Calculated properties

At the LAK level, Zn5S3SeTe in Imm2 (-1% equibiaxial strain in (001)) shows a strain energy per atom of 1.122 meV atom⁻¹ and an average in-plane stress (tensile positive) of -0.852 GPa.
At the MACE-MPA-0 (machine-learned potential) level, Ni2FeMn in Pmm2 (uniaxial [100] strain of -3.6%) shows a strain energy per atom of 10.39 meV atom⁻¹ and a uniaxial normal stress (compression negative) of -8.282 GPa.